The reaction O-H* + Si3H8 → O-SiH2(SiH3)* + SiH4 (first ligand exchange) on α-cristobalite SiO2(101) with 4.9 single silanols per nm² (1.63 nm² cell) was studied in rev-vdW-DF2//r2SCAN+rVV10 (remark: not checked against measurements), where its adsorption energy before reaction (negative if bound) equals -0.47 eV, its reaction energy (from the separated reactants to the separated products) equals -0.89 eV, its reaction energy (from the separated reactants to the separated products, at the best site found) equals -0.96 eV, its reaction energy (from the separated reactants to the adsorbed products, before desorption) equals -1.11 eV and its desorption energy of the gaseous product equals 0.22 eV.